Calculated properties

otherwise H-covered Si(001)-2×1, band of the antisymmetric deformation of GeH3 bonded to Ge (mixed with the antisymmetric deformation of GeH3 bonded to Si; 3 modes per cell) at the reacting site after the step Ge2H6(g) → GeH3* + GeH3* (at neighbouring atoms of two dimers in one row (bare Si and bare Ge)), 2.4 nm² cell / rev-vdW-DF2 (remark: not checked against measurements; the product may have lower forms) / IR band intensity per simulation cell (electric field along the surface normal): 2.6 km/mol
gas-phase ion-pair formation e⁻ + AlMeCl → AlCl⁺ + CH3⁻ + e⁻ / CCSD(T)//ωB97X-D3(BJ) (remark: not checked against measurements) / thermochemical reaction threshold ΔE(0 K): 10.61 eV
rutile GeO₂, aluminum at the germanium position, charge state -1, free-carrier scattering neglected, defect concentration 1 × 10²⁰ cm⁻³, directionally averaged / PBEsol (partly with r2SCAN force constants) + T-matrix and Boltzmann transport (remark: the same calculation in r2SCAN missed its lab check on dopants that give free carriers; the defect's scattering is probably a little low) / phonon thermal conductivity degradation (T = 300 K): 7.3 % / Δ(1/κ) at 300 K: 1.8 m K/kW
amorphous indium zinc oxide with an atomic In:Zn ratio of 1:3, O atom (bonded to 2 In and 2 Zn; 3.42 Å from the defect) at an O vacancy holding one H (charge -1; as H on metal; the missing O was bonded to 1 In and 3 Zn; nearest metals Zn at 1.5 Å, Zn at 2.0 Å, Zn at 2.1 Å, In at 2.1 Å and In at 3.5 Å) / r2SCAN (remark: not checked against measurements; a learned potential made the glass; it may ionize in a larger cell; metals trap two of the electrons, and in HSE06 such forms are almost never as stable as charge +1; without the cell's charged background, about 0.2 eV higher per unit of positive charge; with the core hole its sign may differ) / O 1s binding energy shift in the initial-state approximation, relative to the O mean in the pristine film: 0.21 eV / initial-state chemical shift of the O 1s XPS binding energy from the same atom's defect-free value: -0.11 eV
Rh(CH2CHCH2)(CO) adsorbed on Al/Rh-terminated RhAl(110) / rev-vdW-DF2 / adsorbate net charge from Bader charge analysis: -0.80 e / work-function difference between the surface with and without the adsorbate, one adsorbate per 1.01 nm²: -0.45 eV / maximum harmonic vibrational wavenumber of the adsorbate: 3131 1/cm
Cl atom transfer from adsorbed SiHCl₃ to the Si-terminated TaSi₂(101̄2) surface, leaving SiHCl₂* / harmonic transition-state theory on RPBE//rev-vdW-DF2 (remark: a lower path, on which other bonds change too, may exist) / log10 of the backward rate constant in site⁻¹ s⁻¹ at 300 °C and unit coverages: 2.9 / log10 of the reactive sticking probability at 300 °C: -11.8
O vacancy close to the interface between SiO₂ and 4H-SiC(112̄0), 2-coordinated site (all Si) in amorphous SiO₂, 2.2 Å away from interface 2 / HISS (remark: one site in one model; a metastable level in HSE06; not converged with the cell's size; the same calculation in HSE06 missed its lab check) / trap energy ET − EV for the +2/+1 transition, with EV of 4H-SiC: 0.95 eV
NiSi [Pnma], MnP-type phase, lattice parameters b < a < c, strained equibiaxially in tension parallel to (001), stress-free along the normal / r2SCAN / εzz at εxx = εyy = 10%: -12.4 % / εzz at εxx = εyy = 11.2%: -14.2 % / εzz at εxx = εyy = 11.7%: -14.9 % / εzz at εxx = εyy = 12%: -15.2 % / εzz at εxx = εyy = 12.5%: -15.8 % / εzz at εxx = εyy = 13%: -16.3 %